DFT results

According to r²SCAN+D3(BJ), HRhSe2 in Pmn21 (remark: without LO-TO splitting) has a highest phonon wavenumber at q = 0 (without LO–TO splitting) of 2321 cm⁻¹.
According to GGA-PBEsol, AgHg2GaS4 in I-42m (under biaxial strain of +2% in the (001) plane) has a strain-induced change in total energy of 2.914 meV/atom and an average in-plane normal stress (+ tensile, − compressive) of 1.002 GPa.